Computed values

| crystal | symmetry | functional | remark | result |
|---|---|---|---|---|
| Cr4NbO14W2 | No. 102 | a study of an altermagnet's splitting in HSE06 (with r2SCAN+U's k-mesh correction) | from a coarse k-mesh | mean altermagnetic spin-splitting energy calculated with the HSE06 hybrid functional 0.191 eV |
| CdHgMg2Te4 | No. 160 | r2SCAN+rVV10 | - | bulk modulus B 41 GPa |